Computed values

In₄Pd₄AgZnAu₂ (Cm) by AM05 (remark: doubtful: it includes the strain energy of another functional's geometry) => excess enthalpy over a mechanical mixture of P3m1 AuAgPd₂In₂ and P3m1 AuZnPd₂In₂ -0.753 meV atom⁻¹